First-principles data

SevenNet-0+D3(BJ) (machine-learned potential) gives cesium copper chloride (CsCu2Cl3) (Cmcm, #63) (remark: doubtful: it relaxed to a cell whose proportions differ from the given one's by over 8%) an E_form of -1.06 eV per atom.
MACE-MPA-0 (machine-learned potential) gives the Ru-Ir compound Ru3Ir (Pmm2, #25) an E_form of -0.04 eV per atom.
PET-OMat-S (machine-learned potential) gives ScGe2SbTe5 (P3m1) (remark: doubtful: it includes the strain energy of another functional's geometry) an E_form of -0.40 eV per atom.
DFT-LDA gives ordered AlTe0.25Se0.25S0.5 (P3m1, #156) an E_form of -0.71 eV per atom.
PW91 predicts that W2C (Pbcn) (remark: doubtful: it includes the strain energy of another functional's geometry) has an E_form of -0.07 eV per atom. Experimentally, W2C (P-3m1) has a formation enthalpy of -26.4 kJ/mol (298 K).
DFT (PBE) predicts that the Au-Al compound AuAl (Pnma, #62) (remark: doubtful: it includes the strain energy of another functional's geometry) has an E_form of -0.37 eV per atom. In the lab, AuAl (phase not stated) shows a formation enthalpy of -18.5 kcal/mol, or -0.401 eV/atom (298 K).
DFT (PBE) gives the Mn-Fe-Co compound MnFeCo6 (P4/mmm, #123) an E_form of 0.05 eV per atom.
DFT (PBE) gives potassium lanthanum tantalum oxide (KLaTa2O6) (P4/mmm, #123) an E_form of -2.76 eV per atom.
DFT (PBE) gives ordered Hf0.2Zr0.8Se2 (I4/m, #87) an E_form of -1.04 eV per atom.
MACE-MPA-0 (machine-learned potential) predicts that Si3Ge2Sn (P3m1, #156) has an E_form of 0.07 eV per atom.
MACE-MPA-0 (machine-learned potential) predicts that Ga3P2Sb (P3m1, #156) has an E_form of -0.28 eV per atom.
DFT (PBE) predicts that Ti2GeSi3 (C2) (remark: doubtful: it includes the strain energy of another functional's geometry) has an E_form of -0.50 eV per atom.
DFT (PBEsol) gives calcium scandium zirconium oxide (CaSc2ZrO6) (I-42m, #121) an E_form of -3.26 eV per atom.
DFT (PBEsol) gives Mg2Cd2SiGeO8 (Imm2) an E_form of -2.07 eV per atom.
LAK predicts that Sb2AlAs3 (I-4m2, #119) has an E_form of 0.08 eV per atom.
DFT (PBE) predicts that lithium magnesium phosphide (LiMgP) (P4/nmm, #129) has an E_form of -0.65 eV per atom.
DFT (PBEsol) gives GeZrCSn (P3m1, #156) an E_form of 0.40 eV per atom.
PBE+D3(BJ) gives ordered KGaS1.5Se0.5 (P3m1, #156) an E_form of -0.76 eV per atom.
vdW-DF-cx predicts that the Ag-Cu-Pd-Sn compound Ag3CuPd2Sn2 (Pm, #6) (remark: doubtful: it includes the strain energy of another functional's geometry) has an E_form of -0.19 eV per atom.
DFT (PBEsol) gives D023 Pd3In (initial space group I4/mmm, form 1) an E_form of -0.47 eV per atom.
PW91 predicts that In3P2As (Imm2, #44) has an E_form of -0.25 eV per atom.
r2SCAN+rVV10 predicts that Ba2PbGeO6 (P4/mmm, #123) (remark: doubtful: it includes the strain energy of another functional's geometry) has an E_form of -2.24 eV per atom.
rSCAN predicts that ordered Cd0.25Zn0.75Te (Pm, #6) (remark: doubtful: it includes the strain energy of another functional's geometry) has an E_form of -0.54 eV per atom.
DFT-LDA gives PtPd3SiGe3 (Pm, #6) (remark: doubtful: it includes the strain energy of another functional's geometry) an E_form of -0.54 eV per atom.